Simulation summary

| crystal | space group | theory | remark | Wiedemann–Franz electronic thermal conductivity at room temperature [W/mK] | K/G | v_l [km/s] | transverse sound velocity [km/s] | Debye-averaged speed of sound [km/s] | θ_D [K] | κ_L,min [W/mK] |
|---|---|---|---|---|---|---|---|---|---|---|
| CuZrHf4 | P4/mmm | r2SCAN meta-GGA | metallic, and in good metals electrons carry most of the heat | 11 | 2.24 | 3.86 | 2.04 | 2.28 | 248 | 0.59 |
| Rh4TiMg3 | P4/mmm | r2SCAN meta-GGA | metallic, and in good metals electrons carry most of the heat | 110 | 1.98 | 5.73 | 3.15 | 3.51 | 428 | 1.1 |